* WMoTe4 (C2/m), sheet, 1 layer: HSE06@PBE ionization energy 4.87 eV
* tungsten molybdenum selenide WMoSe4 (Pmmn), nanosheet, 2 layers thick: HSE06+D3(BJ)-ATM ionization energy 5.39 eV